DFT results

* Au5In6Sb4 [P1], Cd substituting for In (site 5 of 6), 1 in 12: DFT-PBEsol a 4.673 Å, unit-cell parameter b 8.064 Å, cell length c 10.50 Å, average distance from the impurity site to the 10 nearest atoms 3.102 Å, change in cell volume per atom -0.461 %
* PtNi₃Si₄ [P2₁/m, No. 11], Sn_Si (next to 6 Ni and 2 Si), site fraction 1/16: DFT-r2SCAN a 5.271 Å, unit-cell parameter b 3.432 Å, cell length c 11.51 Å, average distance from the impurity site to the 8 nearest atoms 2.600 Å, change in cell volume per atom 2.344 %
* Sc2Hf3NbN6 [C2/m]: DFT-r2SCAN a 5.511 Å, unit-cell parameter b 9.556 Å, cell length c 5.489 Å
* YScN₂ [Pmm2, No. 25], S_N (site 7 of 8), site fraction 1/16: DFT-r2SCAN a 4.786 Å, unit-cell parameter b 4.754 Å, cell length c 9.497 Å, average distance from the impurity site to the 6 nearest atoms 2.539 Å, change in cell volume per atom 2.884 %